First-principles data

Crystal & Case & Functional & Remark & Result \\
\hline
Ir(acac)* + H* ⟶ Ir* + Hacac* step on Ir(100) & Hacac: acetylacetone (enol), acac: acetylacetonate & harmonic transition-state theory on optB88-vdW//rev-vdW-DF2 & the same calculation in rev-vdW-DF2 missed its lab check on barriers; the saddle is only one stage's, and another may be higher; DFT didn't follow the whole path & base-10 logarithm of the per-site forward rate constant in s⁻¹ at 200 °C and unit coverages -2.0; base-10 logarithm of the per-site forward rate constant in s⁻¹ at 300 °C and unit coverages 0.8; base-10 logarithm of the per-site forward rate constant in s⁻¹ at 400 °C and unit coverages 2.8; log₁₀(k_−1/s⁻¹), reverse step, per site with θ = 1 for each reacting adsorbate, T = 300 °C 4.0 \\
the reaction Mo(N(CH3)2)4* + H* → Mo(N(CH3)2)3* + HN(CH3)2* on Mo(321) & - & harmonic transition-state theory on optB88-vdW//rev-vdW-DF2 & the same calculation in rev-vdW-DF2 missed its lab check on barriers; the barrier may be far too high, as the path may not begin at the reactant's lowest pose; only an estimate, as no saddle converged & base-10 logarithm of the per-site forward rate constant in s⁻¹ at 400 °C and unit coverages 6.6; log₁₀(k_−1/s⁻¹), reverse step, per site with θ = 1 for each reacting adsorbate, T = 300 °C -2.8 \\
splitting of chemisorbed HCl into chlorine and hydrogen adatoms on Rh(211) pre-covered by chlorine at 5.6 atoms/nm² & supercell area of 1.07 nm² & harmonic transition-state theory on rev-vdW-DF2 & this method missed its lab check on clean surfaces' barriers & log₁₀ of the forward rate constant k$_f$ (s⁻¹) at 200 °C 12.8; log₁₀ of the forward rate constant k$_f$ (s⁻¹) at 300 °C 12.8; log₁₀ of the forward rate constant k$_f$ (s⁻¹) at 400 °C 12.8; log₁₀(k_−1/s⁻¹), reverse step, per site with θ = 1 for each reacting adsorbate, T = 300 °C 8.2 \\
reaction Ru(Me-amd)2(CO)2* → Ru(Me-amd)2(CO)* + CO* on Ru(0001) precovered with 1.3 Me-amd per nm² & 1.59 nm² cell, Me-amd: N,N'-dimethylacetamidinate & harmonic transition-state theory on rev-vdW-DF2 & this method missed its lab check on clean surfaces' barriers; the search may have missed a lower arrangement of the layer; may be too fast, as any rise to the separated fragments isn't counted & log₁₀ of the forward rate constant k$_f$ (s⁻¹) at 200 °C 11.3; log₁₀ of the forward rate constant k$_f$ (s⁻¹) at 300 °C 11.7; log₁₀ of the forward rate constant k$_f$ (s⁻¹) at 400 °C 12.0; log10 of the reactive sticking coefficient at 300 °C, neglecting site blocking by the layer 0.0 \\